First-principles data

ordered Ga<sub>0.4</sub>Al<sub>0.6</sub>As<sub>0.6</sub>Sb<sub>0.4</sub> in I-4m2 was studied in r2SCAN, where its cell volume per atom equals 25.4 A^3/atom.
Within r2SCAN+rVV10, VBiO<sub>3</sub> in Pnma is found to have a cell volume per atom of 11.8 A^3/atom.